Calculations on the gas-phase reaction MoMe6 + NH3 → MoMe5(NH2) + CH4 with transition-state theory on ωB97M-V//PBE0-D3(BJ) (remark: not checked against measurements; the barrier from the reactants' complex may be much higher) yield a log10(k′/s⁻¹), with k′ the pseudo-first-order rate constant at 100 Pa co-reactant and 200 °C of -6.8, a log10(k′/s⁻¹), with k′ the pseudo-first-order rate constant at 100 Pa co-reactant and 300 °C of -5.3 and a log10(k′/s⁻¹), with k′ the pseudo-first-order rate constant at 100 Pa co-reactant and 400 °C of -4.1. With r²SCAN+rVV10 on rescaled rev-vdW-DF2 geometries, we obtain for O absorbed interstitially below the stepped Ir(211) surface (7 O adatoms per cell (9.6 nm⁻²), the most weakly bound one moved to its preferred site between 2.15 and 4.3 Å deep while the rest remain adsorbed) (remark: the same calculation in rev-vdW-DF2 missed its lab check on pure metals) an energy relative to the adsorbed state O* of 2.89 eV. Calculations on O on Se's site in 2H-WSe2 [P63/mmc] (2H polytype, at the measured lattice, charge 0, C3v symmetry, local vibrational mode: the 3rd highest of 3, mostly of atoms other than the defect's O, in a phonon gap) with PBEsol (remark: its lab check passed, but had no case like this) yield a harmonic wavenumber of 153 cm^-1. With HSE06 ΔSCF on r²SCAN+rVV10 geometries, we obtain for an Ir atom (bonded to 9 C) of gaseous (1,3-cyclohexadiene)(methylcyclopentadienyl)iridium (Ir(MeCp)(chd)) (gas phase, single molecule) (remark: its lab check passed, but lacked some of these elements; its calibration, in a metal, may not carry over; less sure for a transition metal in a compound) an Ir 4f7/2 XPS binding energy on the vacuum scale with single-line experimental calibration of 66.33 eV. Calculations on TS1 of Si(NH₂)₃-NHSi(NH₂)₃ + H2O (silicon nitride cluster model, Si–N cleavage, H₃PO₄-assisted, aq.) (3 further explicit waters, etchant at 1 mol/L, associative path; at this point: Si-O forms) with ωB97M-V/SMD//B3LYP-D4 yield a Wiberg bond order between the central Si and the leaving N of 0.75, a q_IAO(central Si) of 1.73 e, an IAO charge q(N) of the leaving atom of -1.20 e and a WBI of the forming Si–O bond of 0.19. With rev-vdW-DF2, we obtain for the dissociation of adsorbed CH₂CHCHCH₂ into adsorbed CH₂CHCHCH and H on Mo(110) a C–H distance in the transition state, breaking bond of 1.59 angstrom, a transition-state imaginary-mode wavenumber with immobile slab atoms, sign dropped of 1016 cm^-1, a net Bader charge on the adsorbate in the activated complex of -1.24 e and a ΔZPE‡ (forward) of -0.09 eV. With HSE06, we obtain for interstitial H near the strained-Si₀.₇₅Ge₀.₂₅/Si(001) interface (pseudomorphic) (bonded to 2 Si (charge +1) or 1 Si (charge -1), 6.8 Å into Si from interface 1) (remark: one site in one model; this method missed its lab check) a +1/-1 CTL relative to the Si₀.₇₅Ge₀.₂₅ VBM of 0.52 eV, an energy from the +1/-1 defect transition level up to the Si₀.₇₅Ge₀.₂₅ CBM of 0.40 eV, a +1/-1 CTL with respect to the VBM of Si of 0.78 eV and a separation of the Si conduction-band bottom from the +1/-1 charge-state transition level, E_CBM − ε of 0.35 eV. With HSE06 on r²SCAN geometries, we obtain for an In atom (bonded to 6 O; to 5 O without the defect; 2.83 Å from the defect) at interstitial H (charge -1; as a hydroxyl; nearest metals In at 2.7 Å, In at 2.8 Å, In at 2.8 Å, Ga at 2.8 Å and Ga at 2.9 Å) in amorphous InGaZnO4 of low density (4.75 g/cm³) (remark: such values missed their lab check, which had only other elements; a learned potential made the glass; it may ionize in a larger cell; metals trap two of the electrons, and in HSE06 such forms are almost never as stable as charge +1; includes a lasting rearrangement of the glass) a ¹¹⁵In quadrupole coupling C_Q (eQV_zz/h) of 286 MHz. With r2SCAN, we obtain for an O atom (bonded to 3 In and 1 Zn; 3.01 Å from the defect) at an O vacancy (charge 0; the missing O was bonded to 3 In; nearest metals In at 1.9 Å, In at 2.5 Å, In at 2.5 Å, In at 3.1 Å and In at 3.3 Å) in amorphous InZnO_x (In/Zn = 5/1) (remark: not checked against measurements; a learned potential made the glass; it may ionize in a larger cell; with the core hole its sign may differ) an initial-state O 1s core-level shift (CLS) from the mean O binding energy in the defect-free film of 0.47 eV and an initial-state contribution to the O 1s binding energy shift, referenced to the same atom with no defect present of 0.14 eV. Calculations on interstitial Al in zinc-blende BP [F-43m] (charge +3, no free-carrier scattering) with HSE06 (partly with r²SCAN force constants) + T-matrix and Boltzmann transport (remark: the same calculation in r2SCAN missed its lab check on dopants that give free carriers; from a small supercell, whose images affect the defect strongly) yield a phononic thermal conductivity at 300 K with 1 × 10¹⁷ defects per cubic centimeter of 535 W m-1 K-1, a κ_lat(300 K) at a defect concentration of 1×10¹⁸ cm⁻³ of 525 W m-1 K-1, a phonon contribution to the thermal conductivity at 300 K with 1 × 10¹⁹ defects per cm³ of 455 W m-1 K-1, a lattice heat conductivity for 1 × 10²⁰ defects per cubic centimetre at 300 K of 260 W m-1 K-1 and a phonon thermal conductivity at 300 K and a defect density of 1 × 10²¹ cm⁻³ of 105 W m-1 K-1. Calculations on the first transition state in the aqueous cleavage of the Ge-O bond of Ge(OH)3-OGe(OH)3 (a cluster model of GeO2) by H2O2 (keeping its O-O bond) (3 further explicit waters, etchant at 1 mol/L, associative path; at this point: Ge-O forms and H transfer) with B3LYP-D4/C-PCM yield an interatomic distance r(Ge-O) for the bond to the departing group of 1.802 angstrom, a modulus of the imaginary frequency ωi of 475 cm^-1, an incipient Ge–O bond length of 2.067 angstrom and an attack angle relative to the bond to the leaving group of 88 °. With optB86b-vdW on r²SCAN geometries, we obtain for Pd on N's site in TiN [Fm-3m] (remark: not checked against measurements) an E_sol(Pd) vs. bulk Pd and N₂ of 6.78 eV.